First-principles data

r²SCAN+rVV10 run on fivefold-coordinated site on the α-AlF3 (01-12) surface, ligand transfer F* + B(CH3)3 → CH3* + BF(CH3)2, which hands CH3 to a top Al atom (originally bonded to 5 F), 1.92 nm² surface cell (remark: not checked against measurements) finished: adsorption energy of the unreacted molecule (negative = exothermic) = -0.74 eV, E_rxn, isolated reactants to isolated products = 1.25 eV, energy of the adsorbed products relative to the separated reactants, before desorption = -0.17 eV, energy change on desorption of the gaseous product = 1.42 eV
DFT-LDA run on C-doped m-Hf0.5Zr0.5O2 (P21/c), 3.12% of anion sites substituted, with 3.12% compensating O vacancies, fully relaxed, single Hf16Zr16C2O60 SQS (remark: not checked against measurements) finished: calculated bandgap energy (counting any defect levels) = 2.50 eV
HISS run on interstitial H near the interface of GeO2 on Ge(001), 1.9 Å into the amorphous GeO2 from interface 2, bonded to 1 O at charge +1, bonded to 1 Ge at charge -1 (remark: one site in one model; shallow levels aren't counted) finished: charge state stable for all Fermi levels in the Ge band gap = 1 e
r²SCAN run on indium zinc oxide (amorphous, 1 In per 2 Zn), O atom (bonded to 2 In and 2 Zn at 1.90 to 2.18 Å), pristine, quenched model 7 (remark: such values missed their lab check; a learned potential made the glass) finished: ¹⁷O NMR quadrupolar coupling parameter C_Q = 1.53 MHz, EFG asymmetry parameter η = 0.70